## WHf4S4Se6 (P3m1, no. 156)
r²SCAN+rVV10 results
formation energy: -1.41 eV per atom

## Y3Pt2Ni3 (P-62m)
RPA@r²SCAN results
formation energy: -0.72 eV per atom

## SnInLaCa (Amm2, no. 38)
PET-MAD-S 1.6 (machine-learned potential) results
formation energy: -0.76 eV per atom

## LaNa2SbSe4 (P2/m, no. 10)
DFT-HSE06 results
formation energy: -1.31 eV per atom

## Cu2AuBa (R-3m, no. 166)
DFT-HSE06 results
formation energy: -0.25 eV per atom

## ZrRb2ClBr5 (I4mm, no. 107)
DFT-PBEsol results
formation energy: -1.82 eV per atom

## Al2GaN2As (P3m1, no. 156)
DFT-PBEsol results
formation energy: -0.68 eV per atom

## BiHf5N4 (C2/m)
TM results
remark: doubtful: it includes the strain energy of another functional's geometry
formation energy: -1.22 eV per atom

## Hg4ZnSe2Te3 (I-4m2, no. 119)
DFT-PBEsol results
formation energy: -0.21 eV per atom

## Ce2O2Cl5 (Cmmm)
DFT-HSE06 results
remark: doubtful: it includes the strain energy of another functional's geometry
formation energy: -2.25 eV per atom

## ZnHgMgTe3 (Imm2, no. 44)
DFT (LDA) results
formation energy: -0.39 eV per atom

## Cd2Zn3S2Se3 (Imm2)
DFT-HSE06 results
formation energy: -0.84 eV per atom